{"compound": "tetragonal YOF (2 0 1) surface", "space_group": "No. 129", "method": "r2SCAN meta-GGA", "specific surface energy [J/m²]": 1.0}
{"compound": "CsNO₂ (1 0 1̄) surface", "space_group": "No. 8", "method": "r2SCAN+rVV10", "remark": "may be polar", "specific surface energy [J/m²]": 0.2}
{"compound": "NiSe₂ (1 1̄ 0) surface", "space_group": "No. 2", "system": "NM calculation", "method": "r2SCAN+rVV10", "specific surface energy [J/m²]": 0.6}
{"compound": "BaRh₂ (1 1 0) surface", "space_group": "No. 212", "method": "r2SCAN meta-GGA", "specific surface energy [J/m²]": 1.0}
{"compound": "cubic double perovskite Ba₂YTaO₆ (3 1 1) surface", "method": "r2SCAN meta-GGA", "specific surface energy [J/m²]": 1.4}
{"compound": "Sc₃CO₂ (0 0 1) surface", "space_group": "No. 139", "method": "r2SCAN meta-GGA", "specific surface energy [J/m²]": 0.9}
{"compound": "ScGaTe₃ (0001) surface", "space_group": "No. 193", "method": "r2SCAN meta-GGA", "specific surface energy [J/m²]": 0.0}
{"compound": "La₂Ru (1 0 0) surface", "space_group": "No. 140", "method": "DFT (PBE)", "specific surface energy [J/m²]": 0.4}
{"compound": "AuIn₂ (1 1 1) surface", "space_group": "No. 225", "method": "r2SCAN+rVV10", "specific surface energy [J/m²]": 0.8}
{"compound": "Mo₅N₆ (101̄2) surface", "space_group": "No. 193", "method": "r2SCAN meta-GGA", "specific surface energy [J/m²]": 2.6}
{"compound": "Pd₃PaSe₄ (0 0 1) surface", "space_group": "No. 131", "system": "differently terminated", "method": "r2SCAN+rVV10", "specific surface energy [J/m²]": 1.2}
{"compound": "CsLa₂H₂S₂ (101̄7) surface", "space_group": "No. 166", "method": "r2SCAN meta-GGA", "specific surface energy [J/m²]": 0.5}
{"compound": "LaPd₃Ga₂ (112̄1) surface", "space_group": "No. 191", "method": "r2SCAN meta-GGA", "specific surface energy [J/m²]": 1.1}
{"compound": "ScAu (1 1 1) surface", "space_group": "No. 221", "method": "r2SCAN meta-GGA", "specific surface energy [J/m²]": 1.3}
{"compound": "ReOsSi₃ (1 0 1) surface", "space_group": "No. 116", "method": "r2SCAN meta-GGA", "specific surface energy [J/m²]": 1.8}
{"compound": "SrIr2Al4", "space_group": "I4/mcm", "system": "(101) surface", "method": "r2SCAN meta-GGA", "specific surface energy [J/m²]": 1.4}
{"compound": "Cu (3 3 1) surface", "experiment": "Cu (Fm-3m): mean surface energy 1.67 J/m² (near melting point)", "method": "r2SCAN meta-GGA", "specific surface energy [J/m²]": 1.8}
{"compound": "pyrite FeS₂ (1 0 0) surface", "space_group": "No. 205", "system": "NM calculation", "method": "r2SCAN+rVV10", "specific surface energy [J/m²]": 1.5}
{"compound": "Zr5Al4", "space_group": "P63/mcm", "system": "(10-10) surface", "method": "r2SCAN meta-GGA", "remark": "perhaps lowered by a distortion", "specific surface energy [J/m²]": 1.7}
{"compound": "BaIr₂B₂ (0 0 1) surface", "space_group": "No. 139", "method": "r2SCAN meta-GGA", "specific surface energy [J/m²]": 0.9}
{"compound": "AgXeI (0 0 1) surface", "space_group": "No. 129", "method": "r2SCAN+D4", "specific surface energy [J/m²]": 0.0}
{"compound": "AcP (1 0 0) surface", "space_group": "No. 225", "method": "r2SCAN+rVV10", "specific surface energy [J/m²]": 0.8}
{"compound": "ZnIn₂Al₂O₇ (112̄3) surface", "space_group": "No. 160", "method": "r2SCAN meta-GGA", "remark": "may be polar", "specific surface energy [J/m²]": 1.6}
{"compound": "L12 La3In", "space_group": "Pm-3m", "system": "(211) surface", "method": "DFT (PBE)", "specific surface energy [J/m²]": 0.9}
{"compound": "Sr₂CuO₂Br (0001) surface", "space_group": "No. 166", "method": "r2SCAN+rVV10", "remark": "may be polar", "specific surface energy [J/m²]": 1.5}
{"compound": "CdI₂ (1 0 0) surface", "space_group": "No. 14", "method": "r2SCAN+rVV10", "specific surface energy [J/m²]": 0.1}
{"compound": "TlCaI₃ (0 2 1) surface", "space_group": "No. 63", "method": "r2SCAN+rVV10", "specific surface energy [J/m²]": 0.3}
{"compound": "KRu₂P₂ (0 0 1) surface", "space_group": "No. 139", "system": "differently terminated", "method": "DFT (PBE)", "specific surface energy [J/m²]": 0.5}
{"compound": "BaAuSn₃ (1 1 2) surface", "space_group": "No. 107", "method": "DFT (PBE)", "specific surface energy [J/m²]": 0.4}
{"compound": "Ba₂PtTiO₆ (2 1 0) surface", "space_group": "No. 225", "method": "r2SCAN meta-GGA", "specific surface energy [J/m²]": 1.4}
{"compound": "K₂BeO₂ (1 0 2) surface", "space_group": "No. 14", "method": "r2SCAN meta-GGA", "specific surface energy [J/m²]": 0.4}
{"compound": "AcPt₂Pb₂ (1 0 0) surface", "space_group": "No. 11", "method": "r2SCAN meta-GGA", "specific surface energy [J/m²]": 0.6}